Computed values

* rhombohedral Zn₂GaCr₃Te₈ (zinc gallium chromium telluride) (R3̄m): r2SCAN+rVV10 bulk modulus 59 GPa
* triclinic CuSe₆F₂ (P1̄): r2SCAN+rVV10 bulk modulus 22 GPa
* SrPd2AsP (I4mm): r²SCAN bulk modulus 100 GPa
* MoNiPdPt (P4mm): r²SCAN bulk modulus 237 GPa
* orthorhombic Ba₂Ir₄In₁₃ intermetallic (Cmc2₁): r²SCAN bulk modulus 77 GPa
* tetragonal TiVPt₂ intermetallic (P4/mmm): r²SCAN bulk modulus 216 GPa
* tetragonal MnGa intermetallic (I4/mmm): r²SCAN bulk modulus 77 GPa
* orthorhombic V₆MoFe₅ intermetallic (Immm): r²SCAN bulk modulus 120 GPa
* orthorhombic TiCu₃ intermetallic (Pmmn): r²SCAN bulk modulus 159 GPa
* tetragonal Sc₃CoPd₂ intermetallic (P4/mmm): r²SCAN bulk modulus 114 GPa
* triclinic CuZr₅S₁₀ (copper zirconium sulfide) (P1): r²SCAN bulk modulus 43 GPa
* tetragonal ZrNbCu intermetallic (P4/nmm): r²SCAN bulk modulus 136 GPa
* rhombohedral SrZr₄(AsO₄)₆ (R3̄): r²SCAN bulk modulus 48 GPa
* monoclinic C₁₀H₁₈CdO₉ (C2/c): r2SCAN+rVV10 bulk modulus 17 GPa
* trigonal Mg₂PdAl₆ intermetallic (P3̄m1): r²SCAN bulk modulus 82 GPa
* Rb3V2Br9 (P63/mmc): r2SCAN+U+rVV10 bulk modulus 17 GPa